Simulation summary

Crystal, Symmetry, Case, Method, Remark, Result
gaseous GaH2(NCMe), -, name: (acetonitrile)dihydridogallium, ωB97M-V//ωB97X-D3(BJ), not checked against measurements, adiabatic EA (anion relaxes to weakly associated fragments) 1.22 eV
Ta₂Te₃, "C2/m, no. 12", "r2SCAN structure, axes b < c < a", r2SCAN + spin-orbit coupling + Boltzmann transport with a constant relaxation time, "the same calculation in r2SCAN missed its lab check on Hall coefficients for a constant mean free path; without dispersion, so weakly bound layers or chains may lie too far apart; so anisotropic that a polycrystal's value can lie far from the mean", "ordinary R_H at 295 K (low-field limit, directional average, negative if electron-like) -14.1 ×10⁻¹⁰ m³/C"